DFT results

monoclinic Sr3GaO2 [#11]
functional: r²SCAN
net magnetization: 0.00 μB/atom

tetragonal SnCF8 [#111]
functional: r2SCAN+rVV10
net magnetization: 0.00 μB/atom

MnAl6 [Cmcm]
functional: r²SCAN
net magnetization: 0.00 μB/atom

orthorhombic Cs2SrTe2 [#72]
functional: r²SCAN
net magnetization: 0.00 μB/atom

trigonal NbGa3B2 [#156]
functional: r²SCAN
net magnetization: 0.00 μB/atom

LiMn2GaGe2 [P4mm]
functional: r²SCAN
net magnetization: 0.00 μB/atom

hexagonal SrGa2GeN4 [#178]
functional: r²SCAN
net magnetization: 0.00 μB/atom

monoclinic NiFeNbO4F2 [#6]
functional: r2SCAN+U
net magnetization: 0.00 μB/atom

Ti2GaN MAX phase
functional: r²SCAN
net magnetization: 0.00 μB/atom

α-PtO2 [P-3m1]
functional: r2SCAN+rVV10
net magnetization: 0.00 μB/atom

orthorhombic BaHfAl [#63]
functional: GGA-PBEsol
net magnetization: 0.00 μB/atom

orthorhombic MgB2O4 [#64]
functional: r²SCAN
net magnetization: 0.00 μB/atom